TiWZrN₂ (No. 9) by MACE-MPA-0 (machine-learned potential) → formation energy -1.09 eV per atom
In5Al2AsSb6 (R3m) by r²SCAN → formation energy -0.26 eV per atom